With rev-vdW-DF2//r²SCAN+rVV10, we obtain for the reaction [C6H5O]* + HfCl4 → Cl* + [C6H5O]HfCl3* at a full inhibitor layer of phenol (bound by phenol → C6H5O* + ½ H2; 2.7 per nm²) on W(110) (clean surface) (A = 1.48 nm² per cell) (remark: not checked against measurements) an adsorbed-product state energy with respect to the isolated reactants of -1.27 eV.